Calculated properties

According to PBEsol ΔSCF on r²SCAN geometries, the Bi_Ge–Bi_Ge pair in Ge (at the measured lattice, charge 0, atom: Bi with 6 Ge at 2.66 to 3.21 Å and 1 Bi at 3.30 Å, part of the defect) (remark: such values missed their lab check, which had only other elements; one k-point can split like atoms by about 0.3 eV; the frozen core may make Bi's shifts too large) has a Bi 4f core-level shift with respect to Bi_Ge in the +1 charge state of -0.71 eV.